Simulation summary

formula	space group	system	method	result
neltnerite (CaMn6SiO12)	-	-	r2SCAN+U	magnetization 1.31 T
C12H8CdN2O5	P-1, no. 2	-	r2SCAN+rVV10	calculated lowest direct bandgap 2.91 eV
Cs2AuTaS4	Fddd, no. 70	-	r2SCAN+rVV10	electron DOS mass mde 2.2 mₑ; Nc at 300 K 8.1e+19 cm⁻³; energy separation to the next conduction band 0.00 eV; mh 2.1 mₑ; mdh* 4.9 mₑ; NV (300 K) 2.7e+20 cm⁻³
C12H13N3O2S	P-1, no. 2	-	DFT-HSE06	calculated lowest direct bandgap 4.03 eV; calculated E_gap with SO coupling 3.76 eV
CaLa3Ru	P1, no. 1	Mössbauer signal from 99Ru nuclei	DFT-r2SCAN	mean IS (vs. metallic Ru) 0.24 mm/s
Nb3Rh	Pm-3n, no. 223	-	DFT-r2SCAN	Fermi-level density of states 0.56 per eV per atom
Ti2Pd2Zn3	C2/m, no. 12	-	DFT-r2SCAN	ε′(633 nm) -1.8; Im(ε) at 633 nm 23
Nb2Se3	P21/m, no. 11	-	DFT-r2SCAN	average Nb Bader charge 1.34 e; average Se Bader charge -0.89 e
C6H10EuN3O11P2	C2/c, no. 15	Mössbauer signal from 151Eu nuclei	r2SCAN+rVV10	isomer shift (IS) at the Eu site relative to EuF3 1.3 mm/s
Mg3V2Al18	Fd-3m, no. 227	-	DFT-r2SCAN	mean Bader atomic volume of magnesium 7.1 Å3; mean Bader atomic volume of vanadium 14.7 Å3; mean Bader atomic volume of aluminum 18.3 Å3
CuZn3Ga	Cmcm	-	DFT-r2SCAN	modulus of rigidity (G) 45.0 GPa; Young's modulus of elasticity 116 GPa; ν 0.29; ρ 7.64 g/cm3; bulk modulus 86.7 GPa; universal anisotropic index 1.0
Ni6Be5B	Cmmm, no. 65	-	DFT-r2SCAN	CIELAB lightness L* 79; CIE 1976 a* coordinate -1; CIELAB b* 4; C*ab 4